{"compound": "V2P2O7", "space_group": "C2/c, monoclinic", "system": "element: V", "method": "harmonic phonons in HSE06 (as a correction to r2SCAN's, with PBEsol+U's Born charges)", "lowest HSE06 optical phonon frequency at Γ (negative if imaginary) [1/cm]": 32, "HSE06 hybrid-functional frequency of the top Gamma-point mode excluding the LO shift [1/cm]": 1181, "HSE06-calculated lowest vibrational frequency among modes that double the unit cell (negative for an unstable mode) [1/cm]": 73, "HSE06 imaginary soft-mode frequency (most negative value, 0 if none) [1/cm]": 0, "phonon ω_max (HSE06) [1/cm]": 1247, "⟨ω_ph⟩ (HSE06) [1/cm]": 501}
{"compound": "BeInAsTe", "space_group": "R3m", "system": "temperature: 300", "method": "Boltzmann equation in r2SCAN+rVV10", "isotropically averaged lattice contribution to the thermal conductivity at room temperature (vdW-corrected r2SCAN) [W/m-K]": 20.1, "smallest eigenvalue of the κ_L tensor at room temperature (r2SCAN-BTE) [W/m-K]": 16.22, "max/min LTC anisotropy at room temperature (DFT-r2SCAN + BTE)": 1.36, "mean relative spectral width of the phonon modes at room temperature from Boltzmann transport theory at the r²SCAN level [%]": 0.74, "wave-like tunneling fraction of the lattice thermal conductivity at room temperature from the Boltzmann transport equation with r2SCAN [%]": 0.22}
{"compound": "In2BiTe", "space_group": "P4/mmm", "method": "DFT-PBEsol", "atomic volume [Å3/atom]": 29.5}
{"compound": "CaCu3Se3", "space_group": "P63/mmc, hexagonal", "method": "DFT-r2SCAN", "transparency bandwidth above the lowest plasmon energy [eV]": 0.50, "width of the photon-energy range with indefinite permittivity [eV]": 0.40, "chroma C*": 12, "CIE 1976 lightness (L*)": 47, "colour coordinate a*": 4, "b* component in CIE L*a*b* color space": -11}